GdCo3B2 (P6/mmm), C substituting for B, 25% C | DFT (LDA) (remark: doubtful) | density of electronic states g(E) within roughly 0.4 eV on either side of the Fermi level: 0.471 states/eV per atom | cell spin magnetic moment: 0.039 μ_B | largest atomic spin magnetic moment: 6.855 μ_B | near-E_F spin polarization: 5.16 %
TaMoN2 (P-6m2) | DFT (PBEsol) | density of electronic states g(E) within roughly 0.4 eV on either side of the Fermi level: 0.424 states/eV per atom